Calculated properties

| Formula | Symmetry | Case | Functional | Remark | Result |
|---|---|---|---|---|---|
| tetragonal Co$_{12}$Pd$_4$N$_3$ | I4/mmm, #139 | double counting: fixed, kelvin: 600 | r²SCAN+DMFT at 600 K with a fixed double counting | - | minimum of the magnetic-ion character at the VBM and at the CBM (DMFT, 0 if gapless or if the gap is set by a wide band) 0.00 % |
| rhombohedral KCrTe$_2$ | R$\bar{3}$m, #166 | - | r²SCAN+rVV10 | the magnetic order is undecided | largest site-resolved magnetic moment 3.23 μB; saturation magnetization 0.30 T; energy advantage of parallel spin alignment over the best alternative arrangement 0.0 meV per magnetic atom |
| Ca2OsH6 | Fm-3m | - | DFT (r2SCAN) | - | B$_0$ 63 GPa |
| tetragonal Sr$_3$Ti$_2$VN$_6$ | P4/nmm, #129 | double counting: following, bands: r2scan, kelvin: 600 | r²SCAN+DMFT at 600 K | - | minimum of the magnetic-ion character at the VBM and at the CBM (DMFT, 0 if gapless or if the gap is set by a wide band) 0.00 % |
| tetragonal FePd | I4$_1$/amd, #141 | (001) surface | DFT (r2SCAN) | - | WF 4.46 eV |
| monoclinic ZnGa$_2$Te$_4$ | Pc, #7 | - | r²SCAN+rVV10 | - | net magnetic moment μ 0.00 μB/atom |
| rhombohedral YMnZr$_2$N$_4$ | R3m, #160 | - | DFT (r2SCAN) | - | ΔE$_f$ -1.61 eV atom⁻¹ |
| tetragonal Ti$_3$SbN$_3$ | P4/mmm, #123 | no spin | DFT (r2SCAN) | - | B$_0$ 161 GPa |
| cubic MnFe$_5$ | F$\bar{4}$3m, #216 | double counting: fixed, bands: r2scan, kelvin: 600 | r²SCAN+DMFT at 600 K with a fixed double counting, paramagnetic | - | DMFT spectral gap in the paramagnetic state 0.0 eV; largest long-time local moment (z component, paramagnetic DMFT) 3.26 μB; largest equal-time local moment ⟨m_z²⟩^(1/2) from dynamical mean-field theory (DMFT) 3.51 μB |
| triclinic FeScAlCrTe$_6$ | P$\bar{1}$, #2 | - | r²SCAN+rVV10 | - | cell volume per atom 30.1 A^3/atom |
| Tl2Ba2GeSe5 | P-1 | - | DFT (r2SCAN) | - | density 5.96 g/cm^3; energy above the convex hull of competing phases 6 meV atom⁻¹; cohesive energy of the solid 3.72 eV atom⁻¹ |
| CuNiCoSnS4 | P2 | - | r²SCAN+rVV10 | - | ΔE$_f$ -0.43 eV atom⁻¹ |
| monoclinic PtSc$_2$O$_5$ | Cc, #9 | no spin | DFT (r2SCAN) | - | ΔE$_f$ -2.59 eV atom⁻¹ |
| Ag2SiO3 | P212121 | (011) surface, against: water | r²SCAN+rVV10 | about 0.8 eV less on a face of like energy | semilocal IP 5.41 eV; semilocal electron affinity χ = E$_{vac}$ − E$_C$ 4.43 eV |
| monoclinic CaHf$_5$Pd | P2/m, #10 | - | DFT (r2SCAN) | - | net magnetic moment μ 0.00 μB/atom |
| Ta10Ir4Cu | P42/mnm | - | DFT (r2SCAN) | - | ΔE$_f$ -0.49 eV atom⁻¹ |
| monoclinic Ag$_2$MgGeS$_4$ | Pc, #7 | - | DFT (r2SCAN) | - | density 4.08 g/cm^3; energy above the convex hull of competing phases 0 meV atom⁻¹; cohesive energy of the solid 3.55 eV atom⁻¹ |
| monoclinic CaY$_2$S$_4$ | P2/m, #10 | - | r²SCAN+rVV10 | - | shear modulus 37 GPa; modulus of elasticity 91 GPa |
| FeBeB2 | Amm2 | - | DFT (PBEsol) | - | shear modulus 129 GPa; modulus of elasticity 330 GPa |
| orthorhombic TiSbO$_2$ | Cmc2$_1$, #36 | - | r²SCAN+U+rVV10 | - | cell volume per atom 15.2 A^3/atom |
| tetragonal MgRu$_2$O$_6$ | P4$_2$/mnm, #136 | - | hybrid DFT (HSE06) | - | theoretical bandgap 1.34 eV |
| SrSc2IrO6 | P-3m1 | - | DFT (r2SCAN) | - | ΔE$_f$ -2.52 eV atom⁻¹ |
| orthorhombic GaAlGeO$_5$ | Pnnm, #58 | - | DFT (r2SCAN) | - | theoretical smallest valence-to-conduction band separation at the same k-point 3.35 eV |
| rhombohedral Co$_3$Ga$_4$ | R$\bar{3}$m, #166 | - | DFT (r2SCAN) | - | net magnetic moment μ 0.00 μB/atom |